Simulation summary

formula & space group & case & theory & remark & E_f(strained) − E_f(unstrained) for q = -2 at E_F = E_VBM, hydrostatic ΔV/V_0 = +1.5% [meV] & formation enthalpy change of the defect in charge state -2 with +2% equibiaxial strain in the (001) plane, Fermi energy at the valence-band edge [meV] & change in defect formation energy at +1% strain under uniaxial stress along [100] for charge state -2, most favorable orientation, Fermi level at the VBM [meV] \\
\hline
anatase TiO2 & I41/amd & N on O's site next to N on O's site, in its lowest form at each charge & HSE06 & an unsure charge correction; the pair may not be bound; not checked against measurements & -78 & -338 & -64 \\